Calculated properties

| Formula | Space group | System | Method | Remark | Result |
|---|---|---|---|---|---|
| quartz (silicon(IV) oxide) | P3_221, #154 | Br substituting for O (Br_O), M_tot = 0 μ_B at q = +1, M_tot = 1 μ_B at q = 0 | DD-r2SCAN | such values missed their lab check | vertical photoionization energy for electron emission from charge state 0 6.78 eV; vertical transition energy for radiative hole capture, initial charge state 0 3.80 eV |
| amorphous oxide with a metal composition of In:Ga:Zn = 1:3:6 | - | Zn atom (neighbours O at 1.97, 1.97, 1.99 and 2.08 Å; nearest metal Zn at 3.09 Å; 4.59 Å from the defect) at an O vacancy (charge +1; the missing O was bonded to 2 Ga and 2 Zn; nearest metals Ga at 1.9 Å, Zn at 2.4 Å, Zn at 2.4 Å, Ga at 2.7 Å and Ga at 3.5 Å) | LAK on r2SCAN geometries | a learned potential made the glass; this form is never the stable one in HSE06 | s-projected atomic spin population (PAW sphere) 0.001 electrons; spin-up minus spin-down p occupancy of the atom's PAW sphere 0.001 electrons; d-projected spin population within the atomic PAW sphere 0.002 electrons |
| Cu(111) with adsorbed Al(CH3)3 | - | - | detailed balance with unit sticking on rev-vdW-DF2 | this method missed its lab check on binding energies | desorption rate constant at 200 °C, log10(k/s⁻¹) 8.6; desorption rate constant at 300 °C, log10(k/s⁻¹) 9.9; desorption rate constant at 400 °C, log10(k/s⁻¹) 10.8 |
| Si(110) surface with its remaining dangling bonds terminated by H | - | reaction I* + H* → HI(g) (recombinative desorption) at two top atoms that surface each other across a trough (Si-I and Ge-H), 1.25 nm² surface cell | rev-vdW-DF2//r2SCAN+rVV10 | r2SCAN+rVV10 missed its lab check on barriers; no saddle was found | barrier height 2.79 eV |
| gaseous PF3 | - | name: phosphorus trifluoride | ωB97M-V//ωB97X-D3(BJ) | not checked against measurements; the ion is at best metastable | electron affinity (adiabatic) -0.36 eV; vertical detachment energy (VDE) of the anion 2.29 eV |
| Si(100)-(2×1), with one H on each dimer atom | - | surface Si atom (bonded to H and 2 Si, and to Si of the adsorbate; 0.6 Å above the adsorbate-free surface's top heavy atom) beside reacted SiCl2 (inserted into a surface Si-Si bond), coverage 0.85 per nm² | PBEsol ΔSCF on r2SCAN+rVV10 geometries | its lab check passed, but had no case like this; other products may be lower | binding energy Eb of the silicon 2p3/2 level with respect to the vacuum level of the surface without adsorbates (calibrated to one measured line) 104.12 eV; XPS chemical shift of Si 2p3/2 from the substrate component 0.13 eV |
| 3C-SiC (space group F-43m) doped with 1.8×10²¹ cm⁻³ As occupying 3.7% of the Si sites | - | periodically repeated neutral dopants, lattice constants fixed at the undoped r2SCAN values, no SOC | HSE06 on r2SCAN geometries | not checked against measurements | electron–dopant scattering potential (rms matrix element × cell volume) for states 0.96 Å⁻¹ apart and 0.89 eV from the band edge 14 eV Å³ |
| β-Si3N4(0001), surface coverage 6.0 NH2 nm⁻² and 6.0 NH nm⁻² | - | reaction N-Hf(NEtMe)3* + NH3 + NH3 → N-Hf(NH2)(NEtMe)2* + HNEtMe + NH3 (co-reactant's ligand exchange; following N-H* + Hf(NEtMe)4 → N-Hf(NEtMe)3* + HNEtMe; the grafted Hf is bonded to one NH and one NH2 of the surface), 1.50 nm² surface cell | r2SCAN+rVV10 | - | lower bound on the imaginary mode frequency at the first-order saddle point 545 cm^-1 |
| elementary step SiClI2* + * → SiI2* + Cl* on NbSi2(10-12) with Si termination | - | - | harmonic transition-state theory on rev-vdW-DF2 | this method missed its lab check on barriers | log10 k_fwd (s⁻¹) at 200 °C 9.0; log10 k_fwd (s⁻¹) at 300 °C 9.7; log10 k_fwd (s⁻¹) at 400 °C 10.1 |
| uncovered (110) face of molybdenum | - | band of the rock of NH2 bonded to two Mo (one mode per cell) at the reacting site after the step NH3 → NH2* + H* (NH3 dissociates at a bond to H), cell area 1.1 nm² | rev-vdW-DF2 | not checked against measurements; the product may have lower forms | surface-normal component of the infrared intensity per cell 0.1 km/mol |
| reaction cyclo[C(CH2CH3)(SiH2)CHCHCHCH]* → (EtCp)* + SiH2* on Ni/Si-terminated NiSi(010) (axes b < a < c) | - | - | rev-vdW-DF2 | - | length of the breaking C-Si bond in the transition state 2.58 angstrom; ν_imag of the transition state (magnitude, slab frozen) 212 cm^-1; Q_ads^TS (Bader, net) -1.30 e; zero-point energy contribution to the forward activation barrier -0.07 eV |
| polar orthorhombic (Pca21) ZrO2 with In on 12.5% of the cation sites and Nb on 12.5% of the cation sites | - | stress-free, one quasi-random Zr24In4Nb4O64 cell, uniform polarization reversal with the polar and spacer layers swapping roles | PBEsol | the same calculation in r2SCAN+rVV10 missed its lab check; real films switch at far lower fields | Ec,int from the path's maximum slope, forward direction 8.4 MV/cm; ideal coercive field from the steepest point of the switching energy profile, backward 8.8 MV/cm |
| wurtzite-type AlN with In substituting 25% of the cations in c-axis-oriented columns | - | supercell of Al36In12N48, σij = 0 for all components | HSE06 on r2SCAN+rVV10 geometries | this method missed its lab check | theoretical bandgap (counting any defect levels) 3.59 eV |
| wet-chemical Ge-Si bond oxidation in SiGe (GeH2(SiH3)-SiH3 cluster) by aqueous H2O2 containing NH3 | - | 3 further explicit waters, etchant at 1 mol/L, its parts already together, an alternative to the lowest path found, multistep oxidation | ωB97M-V/C-PCM//B3LYP-D4 | this method missed its lab check; ωB97M-V's barriers for Ge and SiGe are far above those from measured etch rates | effective activation Gibbs energy at 25 °C (maximum rise above the lowest preceding minimum, reactants included) 83.8 kJ/mol |
| gas-phase dissociation nOctSH → CH3CH2CH2CH2CH2CH2CH2CH2S + H | - | parent molecule: 1-octanethiol | CCSD(T)//ωB97X-D3(BJ) | not checked against measurements | D_0 3.66 eV |
| gallium monoarsenide | - | O substituting for As (O_As), charge +1, atom: Ga with 1 O at 2.02 Å and 3 As at 2.45 to 2.51 Å, 2.0 Å from the defect | HSE06 ΔSCF on r2SCAN geometries | such values missed their lab check, which had only other elements; one k-point can split like atoms by about 0.3 eV | EB(Ga 2p) − EB(Ga 2p, perfect crystal) 0.66 eV |
| pristine (100) surface of TiN | - | reaction C4H9S* + H2 → BuSH + H* at a full inhibitor layer of butanethiol (bound by BuSH → C4H9S* + ½ H2; 5.6 per nm²), 1.78 nm² supercell | r2SCAN+rVV10 | an unconfirmed saddle | dTS(H–S) of the bond formed in the reaction 1.40 angstrom; interatomic H–H distance at the TS for a bond that breaks 1.43 angstrom; shorter of the two scissile sulfur–titanium bond distances at the transition state 2.65 angstrom; longer of the two scissile S–Ti bond lengths in the TS geometry 3.67 angstrom; minimum possible magnitude of the transition state's imaginary frequency 62 cm^-1 |
| amorphous oxide of Ga and Zn in the atomic ratio 1:2 | - | O atom (neighbours Ga at 1.82 Å (which has 4 O), Zn at 1.92 Å (4 O), Zn at 1.93 Å (4 O); 2.99 Å from the defect) at an O vacancy (charge 0; the missing O was bonded to 4 Zn; nearest metals Zn at 1.5 Å, Zn at 1.5 Å, Zn at 1.8 Å, Ga at 2.9 Å and Zn at 3.0 Å) | r2SCAN ΔSCF | not checked against measurements; a learned potential made the glass | O 1s core-level shift (CLS) from the mean O binding energy in the pristine film -0.67 eV |
| ion-pair production in the gas phase (e + C2HF5 → CHF2⁺ + CF3⁻ + e) | - | parent molecule: pentafluoroethane | PBE0-D3(BJ)//ωB97X-D3(BJ) | not checked against measurements | 0 K thermochemical threshold energy 11.14 eV |
| isolated TiO2(001) slab of 6 cation layers cleaved from bulk anatase (I41/amd) | - | +2% equibiaxial strain, adsorbate-free | r2SCAN+rVV10 | this method missed its lab check | cation interlayer relaxation Δd_1,2 vs. bulk (counted from the surface inward, top and bottom averaged) -2.9 %; cation interlayer relaxation Δd_2,3 vs. bulk (counted from the surface inward, top and bottom averaged) 0.5 %; cation interlayer relaxation Δd_3,4 vs. bulk (counted from the surface inward, top and bottom averaged) 0.0 % |
| bond cleavage in gaseous SiHF⁻ yielding SiH⁻ and a neutral F atom | - | - | ωB97M-V//ωB97X-D3(BJ) | not checked against measurements | ΔE of dissociation at 0 K 5.71 eV |
| hexagonal indium mononitride | P6_3mc, #186 | helium interstitial at the I1 intrinsic stacking fault on the (0001) plane, q = 0 | r2SCAN | - | Bader charge of He at the lowest-energy site in the fault -0.08 e; d_min(He–X) at the minimum-energy site in the fault, X = any neighbouring atom 2.208 angstrom; helium Bader net charge away from the fault (bulk-like site) -0.07 e; nearest-neighbor distance of He far from the fault 2.355 angstrom; relaxation volume Ω_rel in the bulk-like region distant from the fault 2.9 Å³ |
| amorphous oxide with a metal composition of In:Ga:Zn = 10:1:1 | - | O atom (of a hydroxyl; neighbours In at 2.08 Å (which has 5 O), In at 2.21 Å (6 O); H at 0.983 Å; 0.98 Å from the defect) at interstitial H (charge -1; as a hydroxyl; nearest metals In at 2.5 Å, In at 2.8 Å, In at 2.8 Å, Ga at 2.8 Å and Zn at 2.9 Å) | r2SCAN | such values missed their lab check; a learned potential made the glass; it may ionize in a larger cell; metals trap two of the electrons, and in HSE06 such forms are almost never as stable as charge +1; includes a lasting rearrangement of the glass; the sign means little, as η is near 1 | ¹⁷O quadrupolar coupling constant C_Q -5.88 MHz; EFG asymmetry parameter η 0.98 |
| the gas-phase dissociative electron attachment e⁻ + GaMe2(NMe2) → GaMe2 + NMe2⁻ | - | - | r2SCAN-D4//ωB97X-D3(BJ) | not checked against measurements | 0 K thermochemical threshold energy 2.78 eV |
| wurtzite AlN with 33.3% Sc on the cation sublattice | - | (0001) film, +3% biaxial strain, Al32Sc16N48 SQS cell, homogeneous polarization switching via the h-BN-like structure | PBEsol | the same calculation in r2SCAN+rVV10 missed its lab check; real films switch at far lower fields | Ec,int from the path's maximum slope, forward direction 5.5 MV/cm; ideal coercive field from the steepest point of the switching energy profile, backward 5.4 MV/cm |
| gaseous RuCl2(CO)2 | - | name: dicarbonyldichlororuthenium | CCSD(T)//ωB97X-D3(BJ) | not checked against measurements; a ground state's spin is unsure | adiabatic IP 9.44 eV |
| amorphous HfAl2O5 | - | reaction Al-O + H2O → Al-OH + H-O of one molecule with one Al-O bond, at one 1.71 Å bond picked for a low transition state, with the attacked Al bonded to 4 O, and the leaving O to 2 Al and 1 Hf at angles of 123° and 128° to the bond | PBE0-D3(BJ) on r2SCAN+rVV10 geometries | a learned potential made the glass; the attacked bond doesn't fully break | theoretical Eg (Γ point, TS) 6.71 eV; theoretical cell bandgap at the Γ point after the reaction 6.69 eV |
| hydroxylated bixbyite In2O3(111) (3.4 bridging OH per nm²) with adsorbed AlCl3 | - | molecular adsorption, coverage 0.56 nm⁻² | ωB97M-V//r2SCAN+rVV10 | not checked against measurements; at best metastable, as a reacted form is lower in r2SCAN+rVV10 | energy of adsorption from half an isolated Al2Cl6 molecule -2.64 eV |
| system of two uncharged Si atoms in free space | - | lowest-energy state found, with respect to the isolated atoms | scalar-relativistic ωB97M-V | not checked against measurements | pair potential V(r) at r = 0.9 Å 75.85 eV; pair potential V(r) at r = 1 Å 51.03 eV; pair potential V(r) at r = 1.1 Å 34.59 eV; pair potential V(r) at r = 1.2 Å 23.08 eV; pair potential V(r) at r = 1.3 Å 14.77 eV; pair potential V(r) at r = 1.4 Å 8.776 eV |
| GaN(0001), with three F for every four top Ga atoms | - | etch step *GaF + HF(g) → *GaF-F + H (on 1 N) (HF splitting its H-F bond), starting geometry around one N atom: N-Ga bonds of 1.95, 1.95, 1.95 and 1.97 Å, in a cell of 1.05 nm² | r2SCAN+rVV10 | not checked against measurements; a higher saddle may lie on the way; a lower path may exist; the polar slab has an unscreened field; the saddle covers only a later part of the step; the saddle covers only part of the step | reverse barrier 0.72 eV |
| HfCl4 adsorbed on hydroxylated MgO(111), with 13.1 bridging OH per nm² | - | molecular adsorption, coverage 1.09 nm⁻² | ωB97M-V//r2SCAN+rVV10 | not checked against measurements | adsorption energy, negative when adsorption is favourable -2.65 eV |
| a-InGaZnO4 at a low density of 4.75 g/cm³ | - | O atom (neighbours Ga at 1.82 Å (which has 4 O), Zn at 1.90 Å (4 O), In at 2.10 Å (4 O); 3.04 Å from the defect) at an O vacancy (charge +1; the missing O was bonded to 1 In and 1 Ga; nearest metals Ga at 1.9 Å, In at 1.9 Å, In at 3.2 Å, Zn at 3.5 Å and Zn at 3.9 Å) | r2SCAN | a learned potential made the glass; this form is never the stable one in HSE06 | s-projected atomic spin population (PAW sphere) 0.004 electrons; spin-up minus spin-down p occupancy of the atom's PAW sphere 0.069 electrons |